Calculated properties

Q: What does strained cells' stresses (r2SCAN) give for Zn2Sn2AsP3 in C2?
A: The longitudinal modulus, as AMSET was given it is 126 GPa.

Task: estimate the BSE on r2SCAN result for CsLiAlF5 in Imma.
Answer: linear dichroism of the Li K edge 20.50 Mb and depth of the Li K edge's first peak under the conduction band by the Bethe-Salpeter equation 3.4 eV

Q: What does HSE06 give for cubic BiLiSe₂ in Fd3̄m, #227?
A: The calculated least direct gap is 2.25 eV.

Q: What does HSE06 with spin-orbit coupling give for AlSiTe in R-3m?
A: The calculated band gap is 1.40 eV.

Q: What does phonons at Γ and the response to a field (r2SCAN+rVV10) give for monoclinic RuSbAs in P2₁/c, #14 (temperature: 600, bands: hse06, carriers: electrons, doping: 19)?
A: The static permittivity, as AMSET was given it is 33.5 and the polar phonon's effective energy is 31 meV.

Q: What does HSE06 give for trigonal Mg₃Si₂O₉H₄ in P31m, #157?
A: The calculated band gap is 6.28 eV.

Q: What does r2SCAN+rVV10 give for a (041)-oriented orthorhombic CdPrRbSe₃ surface in Cmcm, #63?
A: The surface energy is 0.45 J/m².

Task: estimate the r2SCAN result for a (301)-oriented tetragonal ZnAu₂Y₂BaSb₄ surface in I4̄2d, #122.
Answer: surface energy 0.58 J/m²

Task: estimate the B3LYP result for tetragonal AlAg₂BO₄ in I4̄, #82 (remark: without LO-TO splitting).
Answer: highest zone-center phonon frequency 903 cm⁻¹

Task: estimate the r2SCAN result for orthorhombic InIr₂P in Pmmn, #59.
Answer: net magnetic moment 0.00 μB per atom

Task: estimate the linear response in r2SCAN result for tetragonal Ti₄N₃ in I4/mmm, #139.
Answer: electron-phonon coupling λ 0.58

Task: estimate the r2SCAN+U result for orthorhombic CuCsO in Ibca, #73.
Answer: formation energy -1.10 eV per atom